Task: estimate the DFT (r2SCAN) result for the magnesium cadmium zinc oxide Mg3Cd2Zn3O8 [P3m1].
Answer: directionally averaged hole effective mass (harmonic mean) 0.877 m0

As measured, MoN (phase not stated) has a formation enthalpy of -70 kJ/mol.
Task: estimate the PET-MAD-S 1.6 (machine-learned potential) result for δ-molybdenum mononitride [P63mc] (remark: doubtful: it includes the strain energy of another functional's geometry).
Answer: E_f -0.5 eV per atom